Simulation summary

Q: What does r²SCAN+rVV10 give for a freestanding (100)-oriented ZrO2 thin film 6 cation layers thick, cut from the ferroelectric orthorhombic Pca2_1 phase (1 × 2 surface unit cell, both faces bare, polar direction [001]) (remark: this method missed its lab check)?
A: The interlayer relaxation between cation layers 1 and 2 relative to the bulk (numbered from the surface, averaged over both faces) is 1.3 %, the interlayer relaxation between cation layers 2 and 3 relative to the bulk (numbered from the surface, averaged over both faces) is 0.9 % and the interlayer relaxation between cation layers 3 and 4 relative to the bulk (numbered from the surface, averaged over both faces) is 0.6 %.

Task: estimate the r²SCAN+rVV10 result for a freestanding HfO2 membrane with (211) faces and 5 cation layers, derived from the antipolar orthorhombic Pbca polymorph (indexed with a = 10.0 Å, b = 5.2 Å, c = 5.0 Å, no adsorbates) (remark: this method missed its lab check).
Answer: interlayer relaxation between cation layers 1 and 2 relative to the bulk (numbered from the surface, averaged over both faces) 0.3 % and interlayer relaxation between cation layers 2 and 3 relative to the bulk (numbered from the surface, averaged over both faces) 0.1 %